DFT results

beta-Ga2O3 [C2/m, no. 12], pair made of Ti at the Ga position and a H interstitial defect (Ti_Ga–H_i), charge state +1, total spin 1/2, Ga site with CN = 6 (avg. Ga–O 2.00 Å), point group ≈ C1; PBEsol on HSE06 geometries; net spin on all the Ga atoms 0.09 electrons; net spin on all the H atoms 0.00 electrons; net spin on all the O atoms 0.14 electrons; net spin on all the Ti atoms 0.77 electrons
amorphous Ga-Zn mixed oxide with a molar Ga-to-Zn ratio of 1:5, Zn atom (bonded to 4 O at 1.98 to 2.04 Å) (the higher in coupling of 2 such), quenched structure 6, no defects; HSE06 on r2SCAN geometries (remark: such values missed their lab check; a learned potential made the glass); quadrupole coupling C_Q of ⁶⁷Zn 36.9 MHz
Al3O3N glass, reaction Al-O + HBr → Al-Br + H-O of one molecule with one Al-O bond, 3-bond average, typical sites; r2SCAN on r2SCAN+rVV10 geometries (remark: the same calculation in r2SCAN+rVV10 missed its lab check on reaction energies; a learned potential made the glass; the search is unsure in glasses with a metal; many such bonds gave no path; at some sites the attacked bond doesn't fully break; at some sites it includes a lasting rearrangement of the glass); reaction energy (from the free gas and the empty glass, negative if favourable) 3.81 eV
a-InGaZnO (In:Ga:Zn = 1:1:2), Zn atom (bonded to 4 O; 3.32 Å from the defect) at an O vacancy with one H 3.7 Å away (charge -1; as H on metal; the missing O was bonded to 2 Ga and 1 Zn; the metals nearest to the vacant site are Zn at 1.4 Å, In at 1.9 Å, Zn at 2.3 Å, Ga at 3.0 Å and Zn at 3.3 Å); LAK on r2SCAN geometries (remark: such values missed their lab check; a learned potential made the glass; metals trap two of the electrons, and in HSE06 such forms are almost never as stable as charge +1); quadrupole coupling C_Q of ⁶⁷Zn 26.6 MHz
the aqueous cleavage of the Si-Si bond of SiH(SiH3)2-SiH3 (a cluster model of silicon) by water, 4 further explicit waters, in pure water, direct path with no adduct; LC-ωPBE-D3(BJ)/SMD//B3LYP-D4 (remark: this method missed its lab check); Gibbs energy of the reactant complex relative to the separated reactants (25 °C) 24.4 kJ/mol; Gibbs energy of the transition state relative to the separated reactants (Si-O forms, Si-Si breaks and H transfer, 25 °C) 158.9 kJ/mol; Gibbs energy of the product complex relative to the separated reactants (25 °C) -20.9 kJ/mol
isolated Sb adatom on the bare NiAl(110) surface; rev-vdW-DF2 (remark: not checked against measurements); adsorption energy from the free atom (negative if bound) -3.655 eV
clean (111) surface of Al, reaction TiCl4 → TiCl3* + Cl* (dissociative adsorption), 1.10 nm² supercell; rev-vdW-DF2//r2SCAN+rVV10 (remark: not checked against measurements); reaction energy (from the separated reactants to the product) -1.04 eV
α-cristobalite SiO2(101) with 4.9 single silanols per nm², reaction La-O-H* + InMe3 → La-O-InMe2* + CH4 (next cycle's ligand exchange; following O-H* + LaCp3 → O-La(C5H5)2* + CpH and then O-La(C5H5)2* + H2O → O-La(C5H5)(OH)* + CpH and then O-La(C5H5)(OH)* + H2O → O-La(OH)2* + CpH; the grafted La is bonded to two O and two OH of the surface), 1.63 nm² cell; rev-vdW-DF2//r2SCAN+rVV10 (remark: not checked against measurements; the reference surface relaxed to a lower form; the starting fragment isn't quite the equation's); adsorption energy before reaction (negative if bound) -1.02 eV; reaction energy (from the separated reactants to the separated products) -1.72 eV; reaction energy (from the separated reactants to the adsorbed products, before desorption) -1.80 eV; desorption energy of the gaseous product 0.08 eV